Computed values

compound & symmetry & system & theory & remark & combined contribution of all carbon atoms to the net spin magnetisation [electrons] & combined contribution of all platinum atoms to the net spin magnetisation [electrons] & combined contribution of all silicon atoms to the net spin magnetisation [electrons] \\
\hline
4H-silicon carbide & P6$_{3}$mc, No. 186 & Pt-on-Si substitution, 4H phase, -2 charge state, spin-1 state, on the Si h site, near-C_3v geometry & r2SCAN on HSE06 geometries & the ground state is unsure & 1.00 & 0.72 & 0.28 \\